Computed values

r²SCAN molecular dynamics predicts that the recoil ejection of Ga from the surface of clean GaN(10-10) surface (kick 25° from the outward normal at a random open azimuth to the Ga atom, which has 3 Ga-N bonds to the surface and lies 0.26 Å below the highest atom, 0.99 nm² cell at 0 K, one trajectory after a recoil of 10.73 eV) has a rise in potential energy 11.44 fs into the simulation of 1.39 eV, a rise in potential energy 22.7 fs into the simulation of 3.18 eV, a rise in potential energy 35.57 fs into the simulation of 4.80 eV, a rise in potential energy 49.97 fs into the simulation of 5.60 eV, a rise in potential energy 66.08 fs into the simulation of 6.65 eV and a rise in potential energy 85.73 fs into the simulation of 7.31 eV.
r2SCAN predicts that the N–vacancy complex in Ag (Fm-3m) (N next to 5 Ag) has a partial charge on nitrogen from Bader analysis of -0.94 e and a Bader atomic volume of nitrogen of 12.2 Å^3.
DD-r²SCAN + one-dimensional multiphonon theory with HSE06 coupling gives Sn on Zr's site in monoclinic ZrO2 (P21/c) (net spin 0 μB at charge 0 and 1 μB at charge -1) (remark: one charge is never the lowest (negative U); from an extrapolated curve; near or past the s-wave limit, so it only shows fast capture; such values missed their lab check badly, and real capture can be far faster) an electron capture cross section by direct multiphonon emission at 300 K for the defect in charge state 0 of 1.4e-13 cm².
rev-vdW-DF2 gives the band of the bend of OH bonded to Si (mixed with the Si-O stretch of OH bonded to Si; the 4th highest in wavenumber of 4 such; one mode per cell) at the reacting site after the step O-Ru(C5H5)* + HCOOH → O-Ru(O2CH)* + CpH (earlier: RuCp2 binds at O-H and loses Cp as CpH) on SiO2(101) (α-cristobalite, 4.9 single silanols/nm²) (1.6 nm² cell) (remark: such values missed their lab check in r2SCAN+rVV10; the product may have lower forms) an ω_harm of 854 cm-1.
harmonic transition-state theory on RPBE//rev-vdW-DF2 predicts that AlH3–N(CH3)3 bond cleavage in adsorbed AlH3(N(CH3)3) on Ru(0001) precovered by 11.8 F/nm², giving AlH3* + N(CH3)3* (1.02 nm² cell) (remark: any barrier to entering the layer is left out; only an estimate, as no saddle converged; may be too fast, as any rise to the separated fragments isn't counted) has a log10(sr) at 300 °C, with sr the reactive sticking coefficient without blocking by the layer of 0.0.
rev-vdW-DF2 predicts that MoBr4 adsorbed on the Si-terminated Mo3Si(110) surface precovered with 17.7 Si atoms/nm² (1.35 nm² cell) (remark: the surface itself rearranges; the search may have missed a lower arrangement of the layer) has a smallest bond length between Mo of the adsorbate and Si of the surface of 2.52 Å, a smallest bond length between Br of the adsorbate and Si of the surface of 2.40 Å and a max. Mo-Br bond length (adsorbate) of 2.79 Å.
DD-RSH-CAM gives Sc on Al's site in Al7BN8 (Cm) (an ordered alloy, on the 4b site with 4 N neighbours at a mean 1.90 Å) (remark: less sure for a partly filled d or f shell) a (2+/0) thermodynamic transition level above the valence band edge of 1.32 eV, a (2+/0) thermodynamic transition level below the conduction band edge of 4.58 eV, a (0/-) thermodynamic transition level above the valence band edge of 5.03 eV and a (0/-) thermodynamic transition level below the conduction band edge of 0.86 eV.
optB88-vdW on rev-vdW-DF2 geometries gives an ordered monolayer of the carboxylic acid C12H24O3 (R-COOH → RCOO* + ½ H2, R = 11-hydroxyundecyl) on bare NiAl(110) (4.33 molecules per nm², 1 per cell) (remark: not checked against measurements; noisy by about 0.05 eV) a WF of the uncoated surface of 4.92 eV.
transition-state theory on rev-vdW-DF2//r²SCAN+rVV10 predicts that the etch step (*N)SiF3 + PF3(g) → *N(PF2) + SiF4(g) (PF3 breaking the last Si-N back bond; once the site has reacted with 2 HF) on (0001) surface of β-Si3N4 terminated by NH2 (6.0 nm⁻²) and NH (6.0 nm⁻²) (1.50 nm² cell) (remark: r2SCAN+rVV10 missed its lab check on barriers) has a decadic logarithm of the barrier-crossing frequency per vacant site in s⁻¹ from the gas at 1 Torr and 25 °C of -24.8, a decadic logarithm of the barrier-crossing frequency per vacant site in s⁻¹ from the gas at 1 Torr and 250 °C of -13.9, a decadic logarithm of the barrier-crossing frequency per vacant site in s⁻¹ from the gas at 1 Torr and 600 °C of -7.9, a base-10 logarithm of the first-order rate constant in s⁻¹ for reaction of the adsorbed reactant at 25 °C of -18.1, a base-10 logarithm of the first-order rate constant in s⁻¹ for reaction of the adsorbed reactant at 250 °C of -5.7 and a base-10 logarithm of the first-order rate constant in s⁻¹ for reaction of the adsorbed reactant at 600 °C of 1.0.
binary-encounter-Bethe (BEB) theory on G0W0 levels//ωB97X-D3(BJ) predicts that gaseous nHexNH2 (name: hexylamine) (remark: not checked against measurements) has an electron kinetic energy at the ionisation cross-section peak (E_peak) of 74 eV.
HISS predicts that interstitial H near the Ge(001)/Al2O3 interface (0.0 Å into the amorphous Al2O3 from interface 2, the lower (001) face of Ge against Al2O3, bonded to 1 O at charge +1, bonded to 1 Ge at charge -1, Fermi level at the VBM of Ge, against H2 molecules) (remark: one site in one model; its depth differs with its charge; not checked against measurements) has a ΔHf (q = -1) of 1.14 eV.
RPBE at r²SCAN's lattice gives the N_{O}–Ge_{La} center in A-La2O3 (charge 0, at a 4-fold site of O, C1 but nearly Cs symmetry) a bond length r(N–Ge) in the defect centre of 1.806 Å.